Calculated properties

Q: What does HSE give for Tc in an interstitial position (Tcᵢ) in Si-I (charge -1, spin 1, about Td symmetry, nucleus: Si with 4 Si at 2.35 to 2.36 Å, 4.49 Å from the atom with the most spin, mean of 12 alike) (remark: sensitive to the k-mesh)?
A: The net unpaired spin inside the atomic Voronoi polyhedron is 0.009 electrons, the site-projected net spin of s character (PAW sphere) is 0.003 electrons and the local p-channel spin population (PAW-sphere projection) is 0.002 electrons.